Calculated properties

With rev-vdW-DF2, we obtain for SiBr3 on the Si-terminated C49-TiSi2(021) surface (a < c < b) (remark: this method missed its lab check; some starts fell apart, so it may be short-lived) an E_f [HBr(g)/SiH4(g)/H2(g) reference] of -3.24 eV.
With HISS, we obtain for an O vacancy near the interface of amorphous ZrO2 on amorphous Al2O3 (0.1 Å into the amorphous Al2O3 from interface 1, at a site bonded to 1 Al + 2 Zr, Fermi level at the VBM of amorphous ZrO2, against O2 molecules) (remark: one site in one model; the defect moves or rebonds away from this site; a lower structure may be missing; not checked against measurements) a defect formation energy in charge state +2 of -4.30 eV.
With rev-vdW-DF2, we obtain for CH2CHCH2 adsorbed on Mo(110) (remark: this method missed its lab check) a formation energy w.r.t. CH4(g) + H2(g) of 1.11 eV.
With optB88-vdW//rev-vdW-DF2, we obtain for NH2(ads) on W(110) (remark: the same calculation in rev-vdW-DF2 missed its lab check) a formation energy w.r.t. NH3(g) + H2(g) of -1.36 eV.